DFT-HSE06 run on Lu2SSe2 [Immm] finished: computed E_g = 1.80 eV
DFT-HSE06 run on Na3Ca3Sb2Bi [P-62m], keeping the Na3Sr3Sb2Bi lattice finished: computed min. direct gap = 0.874 eV
rVV10 run on C54H58Ge2 [P-1] (remark: doubtful) finished: hole conductivity effective mass (directional harmonic mean) = 1.597 mₑ
MACE-MPA-0 (machine-learned potential) run on EuMg5 [C2/m] (remark: doubtful: it relaxed to a cell whose proportions differ from the given one's by over 8%) finished: heat of formation = 0.00 eV atom⁻¹
DFT-r2SCAN run on ordered Hf0.5Zr0.5Mo2O8 [Pm], +1.6% equibiaxial strain in (001) finished: lattice parameter a = 7.432 Å, cell parameter along the b axis = 5.985 Å, lattice parameter c = 9.072 Å, ρ_calc = 3.742 g/cm^3, avg. NN distance r_NN = 1.785 Å, shortest Mo nearest-neighbour distance = 1.694 Å
PET-OMat-S (machine-learned potential) run on TaRu5CoAl5 [I-4m2] finished: heat of formation = -0.66 eV atom⁻¹
DFT-PBEsol run on Cs2NiBrCl5 [I4mm], -1.2% equibiaxial strain in (001) finished: average volume per atom = 28.6 Å³/atom
DFT-r2SCAN run on Fe9Al8In4 [P1], +1.5% equibiaxial strain in (100) finished: electronic DOS in a window of about ±0.4 eV centered on the Fermi energy = 0.416 states/eV per atom, spin polarization around the Fermi energy = -38.84 %, highest spin moment of any atom = 2.631 μB, E(ε) − E(0) = 4.746 meV atom⁻¹, average in-plane stress (tensile positive) = 3.205 GPa